| Crystal | Symmetry | Case | Theory | Remark | Result | expt. |
|---|---|---|---|---|---|---|
| LiSbS2 | C2/c | n-type conduction | HSE06 + spin-orbit coupling | - | peak thermoelectric power factor per relaxation time at room temperature 20 ×10¹⁰ W/(m K² s); peak thermoelectric power factor per relaxation time at 600 K 55 ×10¹⁰ W/(m K² s); peak thermoelectric power factor per relaxation time at 900 K 95 ×10¹⁰ W/(m K² s) | - |
| SrMg2FeH8 | P-3m1 | at 300 K | r2SCAN | - | frequency at 50% cumulative lattice thermal conductivity 81 cm^-1; frequency at 90% cumulative lattice thermal conductivity 219 cm^-1 | - |
| vacancy-ordered double perovskite Cs2TeCl6 | - | at 300 K | r2SCAN+rVV10 | - | third-order force as a percentage of the second-order force for classical thermal displacements 24; percentage contribution of four-phonon processes to the scattering of heat-carrying phonons 15; off-diagonal contribution to lattice thermal conductivity in percent 22 | - |
| WOBr4 | I4 | - | r2SCAN and r2SCAN+rVV10 | signs depend on the cell's orientation | r33^el 3.08 pm/V; r13^el 1.24 pm/V; r51^el 1.50 pm/V; r41^el 0.00 pm/V | - |
| CuGaTe2 | P3m1 | hole-type charge carriers | r2SCAN + spin-orbit coupling | The undoped crystal's own electrons and holes change the coefficient by 10 μV/K or more up to 10²⁰ per cm³ at 300 K, up to 10²¹ at 600 K and up to 10²¹ at 900 K, and the second set's often at heavier doping and lower temperature too. Those values, of which some even have their sign reversed, hang on the overlap, and on giving electrons and holes the same relaxation time. r2SCAN can close a real gap | peak thermoelectric power factor per relaxation time at room temperature 2.7 ×10¹⁰ W/(m K² s); peak thermoelectric power factor per relaxation time at 600 K 8.5 ×10¹⁰ W/(m K² s); peak thermoelectric power factor per relaxation time at 900 K 8.9 ×10¹⁰ W/(m K² s) | - |
| ordered BaHf0.5Zr0.5S3 | Fm-3m | n-type conduction | HSE06 + spin-orbit coupling | - | highest power factor normalised by the relaxation time at room temperature with a Seebeck coefficient of magnitude no less than 100 microvolts per K 13 ×10¹⁰ W/(m K² s) | - |
| AgCd2GaS4 | I-42m | - | HSE06 | - | ε_inf 5.39; refractive index 2.32; birefringence 0.031; reflectance R (hν < Eg) 0.158; αel 26.6 Å³ per formula unit | - |
| Nb2Ni | I4/mcm | - | r2SCAN | - | energy of the highest-frequency phonon mode 40 meV | - |
| Ba2WO5 | Pnma | - | r2SCAN | - | pressure coefficient dω/dp of the highest optical phonon 4.8 cm-1/GPa; −∂ln ν/∂ln V for the topmost phonon mode 0.50; minimum phonon Gruneisen parameter with a low-frequency cutoff of 50 cm-1 0.04; modulus of volume elasticity 89 GPa | - |
| Ca2Pt3O8 | R-3m | n-type conduction | HSE06 + spin-orbit coupling | - | Seebeck coefficient α for a doping density of 1e+18/cm³ at 600 K -756 μV K⁻¹; Seebeck coefficient α for a doping density of 1e+19/cm³ at 600 K -557 μV K⁻¹; Seebeck coefficient α for a doping density of 1e+20/cm³ at 600 K -359 μV K⁻¹; Seebeck coefficient α for a doping density of 1e+21/cm³ at 600 K -160 μV K⁻¹ | - |
| Tb3Si2S8I | C2/c | at 600 K | r2SCAN | - | lattice thermal conductivity κL in the a direction 0.43 W/mK; b-axis lattice thermal conductivity 0.52 W/mK; phonon thermal conductivity parallel to c 0.61 W/mK | - |
| PdSO4 | C2/c | at 300 K | r2SCAN | - | κL 7.0 W/mK; κL (isotopically pure) 7.1 W/mK; polycrystalline lattice thermal conductivity (100 nm grain size) 4.7 W/mK; lattice thermal diffusivity 3.7 mm²/s; CV/V 1.89 MJ/(m³ K); anharmonic phonon linewidth as a percentage of phonon frequency (weighted by heat capacity) 2.2 | - |
| wurtzite CuI | P63mc | - | r2SCAN and r2SCAN+rVV10 | - | maximum Pockels coefficient r_max 1.24 pm/V; maximum electro-optic figure of merit n³r 17.2 pm/V; largest n³r divided by the dielectric constant along the field 2.52 pm/V | - |
| Cs2UO4 | I4/mmm | at 300 K | r2SCAN | - | v_median of heat carriers along the axis of largest κ 1.8 km s⁻¹; τ_median of heat carriers along the axis of largest κ 6.9 ps | - |
| C10H24CdCl2N4S2 | P-1 | - | r2SCAN and r2SCAN+rVV10 | - | εs 4.8 | - |
| GeAsSe | Pnna | at 300 K | r2SCAN+rVV10 | - | κL 3.6 W/mK; κL (isotopically pure) 3.8 W/mK; polycrystalline lattice thermal conductivity (100 nm grain size) 2.2 W/mK; lattice thermal diffusivity 2.4 mm²/s; CV/V 1.51 MJ/(m³ K); anharmonic phonon linewidth as a percentage of phonon frequency (weighted by heat capacity) 0.76 | - |
| YCuO3 | Pbcm | - | r2SCAN | - | εs 13.5 | - |
| MgCoSnO4 | Imma | at 300 K | r2SCAN+U | - | frequency at 50% cumulative lattice thermal conductivity 64 cm^-1; frequency at 90% cumulative lattice thermal conductivity 144 cm^-1 | - |
| Zn2Sn2Sb3P | C2 | at 300 K | r2SCAN+rVV10 | - | frequency at 50% cumulative lattice thermal conductivity 36 cm^-1; frequency at 90% cumulative lattice thermal conductivity 78 cm^-1 | - |
| ErNiGa4 | Cmcm | - | r2SCAN | - | ħω_p 4.9 eV; ⟨v_F²⟩^(1/2) 0.70 ×10⁶ m/s; total DOS at the Fermi level (both spins) 0.31 per eV per atom; electron–phonon coupling constant λ 0.47; transport e-ph coupling strength (λtr) 0.48; λtr-weighted median phonon energy 12 meV | - |
| Gd3NbO7 | Pnma | - | r2SCAN | without LO-TO splitting | highest Γ-point phonon frequency 877 cm^-1 | - |
| ZnMnSnO4 | P4122 | - | r2SCAN+U | - | Zn RMS displacement per axis at 298 K 0.083 Å; Mn RMS displacement per axis at 298 K 0.079 Å; Sn RMS displacement per axis at 298 K 0.065 Å; O RMS displacement per axis at 298 K 0.079 Å | - |
| stannite-type Cu2HgSiTe4 | - | - | HSE06 + spin-orbit coupling | - | thermoelectric power of the undoped crystal at 600 K -248 μV K⁻¹; thermoelectric power of the undoped crystal at 900 K -182 μV K⁻¹ | - |
| Li2SeO4·H2O | P21 | - | r2SCAN | - | energy above the convex hull 2 meV atom⁻¹; cohesive energy (E_coh) 3.87 eV atom⁻¹; mass density 2.60 g/cc | density 2.56 g/cm³ (monoclinic) |